Computed values

compound	symmetry	case	theory	remark	result
SnGe3AsS2Cl	Pm	sheet, 1 layer	LDA	doubtful	ionization potential (IP) 4.52 eV
Cr5Te5S3	Cm	-	PBEsol	-	density of states N(E) averaged over approximately EF ± 0.4 eV 0.397 states/eV per atom; spin polarisation near the Fermi level 65.69 %